Calculated properties

- amorphous InGaZnO4 of low density (4.75 g/cm³), Zn atom (neighbours O at 1.83, 1.85 and 2.40 Å; nearest metal In at 2.80 Å; 2.42 Å from the defect) at an O vacancy holding one H (charge 0; as H on metal; the missing O was bonded to 2 In and 1 Zn; nearest metals In at 1.6 Å, Zn at 2.4 Å, In at 2.4 Å, Ga at 3.0 Å and In at 3.7 Å): HSE06 on r²SCAN geometries (remark: a learned potential made the glass; it may ionize in a larger cell; this form is never the stable one in HSE06) s-like net spin within the atom's PAW radius 0.029 electrons, p spin population ρp inside the atom's PAW sphere 0.046 electrons, d contribution to the atomic spin moment inside the PAW sphere 0.020 electrons
- amorphous InGaZnO_x (In/Ga/Zn molar ratio 1/2/1), O atom (neighbours Ga at 1.85 Å (which has 4 O), Ga at 1.88 Å (4 O), Zn at 2.05 Å (5 O); 2.89 Å from the defect) at an O vacancy with one H 3.7 Å away (charge 0; as H on metal; the missing O was bonded to 1 In and 2 Ga; the metals nearest to the vacant site are In at 1.7 Å, Ga at 1.8 Å, In at 2.7 Å, Ga at 2.8 Å and Ga at 3.2 Å): HSE06 on r²SCAN geometries (remark: a learned potential made the glass; it may ionize in a larger cell; this form is never the stable one in HSE06) s-like net spin within the atom's PAW radius 0.011 electrons, p spin population ρp inside the atom's PAW sphere 0.055 electrons
- amorphous Ga-Zn mixed oxide with a molar Ga-to-Zn ratio of 2:1, O atom (neighbours Ga at 1.87 Å (which has 4 O), Ga at 1.94 Å (3 O), Zn at 1.94 Å (3 O); 2.87 Å from the defect) at an O vacancy (charge +1; the missing O was bonded to 2 Ga and 1 Zn; nearest metals Ga at 1.9 Å, Zn at 2.5 Å, Zn at 2.9 Å, Ga at 3.2 Å and Ga at 3.5 Å): HSE06 on r²SCAN geometries (remark: a learned potential made the glass; this form is never the stable one in HSE06) s-like net spin within the atom's PAW radius 0.018 electrons, p spin population ρp inside the atom's PAW sphere 0.052 electrons
- amorphous InGaZnO_x (In/Ga/Zn molar ratio 1/1/2), O atom (neighbours Ga at 1.82 Å (which has 3 O), Zn at 1.87 Å (4 O), Zn at 1.95 Å (4 O); 3.23 Å from the defect) at an O vacancy with one H 3.4 Å away (charge 0; as H on metal; the missing O was bonded to 1 Ga and 3 Zn; the metals nearest to the vacant site are Zn at 1.8 Å, Ga at 1.8 Å, Zn at 2.9 Å, Zn at 3.4 Å and Zn at 3.4 Å): r2SCAN (remark: a learned potential made the glass; this form is never the stable one in HSE06) s-like net spin within the atom's PAW radius 0.006 electrons, p spin population ρp inside the atom's PAW sphere 0.091 electrons